amorphous mixed oxide of indium, gallium and zinc in the atomic proportions 2:1:2, Zn atom (bonded to 4 O; 3.87 Å from the defect) at an O vacancy holding one H (charge -1; as H on metal; the missing O was bonded to 2 Ga and 1 Zn; nearest metals Zn at 1.7 Å, Ga at 1.8 Å, Ga at 2.6 Å, Zn at 2.9 Å and In at 3.2 Å) / LAK on r2SCAN geometries (remark: such values missed their lab check; a learned potential made the glass; it may ionize in a larger cell; metals trap two of the electrons, and in HSE06 such forms are almost never as stable as charge +1; includes a lasting rearrangement of the glass) / C_Q (e²qQ/h) of ⁶⁷Zn 15.4 MHz
amorphous InGaZnO4, Zn atom (bonded to 5 O; 2.49 Å from the defect) at interstitial H (charge -1; as a hydroxyl; nearest metals Zn at 2.4 Å, Ga at 2.4 Å, Zn at 2.5 Å, In at 2.7 Å and In at 2.8 Å) / LAK on r2SCAN geometries (remark: such values missed their lab check; a learned potential made the glass; metals trap two of the electrons, and in HSE06 such forms are almost never as stable as charge +1) / C_Q (e²qQ/h) of ⁶⁷Zn -9.6 MHz
amorphous mixed oxide of indium, gallium and zinc in the atomic proportions 1:3:6, Zn atom (neighbours O at 1.94, 1.97 and 2.04 Å; H at 1.69 Å; nearest metal Zn at 2.92 Å; 1.69 Å from the defect) at interstitial H (charge -1; as H on metal; nearest metals Zn at 1.7 Å, Zn at 1.7 Å, Ga at 2.6 Å, Zn at 2.7 Å and Ga at 3.0 Å) / HSE06 on r2SCAN geometries (remark: such values missed their lab check; a learned potential made the glass; usually not the lowest form at this charge) / C_Q (e²qQ/h) of ⁶⁷Zn -18.7 MHz / quadrupole asymmetry parameter η 0.39
amorphous mixed oxide of indium, gallium and zinc in the atomic proportions 3:1:2, Zn atom (bonded to 4 O at 1.90 to 2.05 Å) (the higher in coupling of 2 such), undefected host, quenched structure no. 4 / LAK on r2SCAN geometries (remark: such values missed their lab check; a learned potential made the glass) / C_Q (e²qQ/h) of ⁶⁷Zn 25.0 MHz
amorphous mixed oxide of indium, gallium and zinc in the atomic proportions 1:1:2, Zn atom (bonded to 4 O at 1.92 to 2.01 Å), undefected host, quenched structure no. 2 / r2SCAN with semicore states (remark: such values missed their lab check; a learned potential made the glass) / C_Q (e²qQ/h) of ⁶⁷Zn 21.6 MHz
amorphous oxide of In and Zn in the atomic ratio 1:1, Zn atom (bonded to 4 O at 1.91 to 2.07 Å) (the higher in coupling of 2 such), undefected host, quenched structure no. 4 / r2SCAN with semicore states (remark: such values missed their lab check; a learned potential made the glass) / C_Q (e²qQ/h) of ⁶⁷Zn 21.3 MHz
amorphous oxide of Ga and Zn in the atomic ratio 1:2, Zn atom (bonded to 4 O; 2.52 Å from the defect) at an O vacancy holding one H (charge +1; as H on metal; the missing O was bonded to 4 Zn; nearest metals Zn at 1.8 Å, Zn at 2.0 Å, Zn at 2.5 Å, Zn at 3.0 Å and Ga at 3.0 Å) / LAK on r2SCAN geometries (remark: such values missed their lab check; a learned potential made the glass) / C_Q (e²qQ/h) of ⁶⁷Zn 33.0 MHz
amorphous mixed oxide of indium, gallium and zinc in the atomic proportions 1:3:2, Zn atom (bonded to 4 O; 3.76 Å from the defect) at an O vacancy holding two H (charge +2; as one H on metal and a hydroxyl; the missing O was bonded to 2 Ga and 1 Zn; nearest metals Ga at 1.7 Å, Zn at 1.9 Å, Ga at 2.5 Å, Ga at 3.1 Å and In at 3.5 Å) / r²SCAN (remark: such values missed their lab check; a learned potential made the glass) / C_Q (e²qQ/h) of ⁶⁷Zn 23.7 MHz / quadrupole asymmetry parameter η 0.75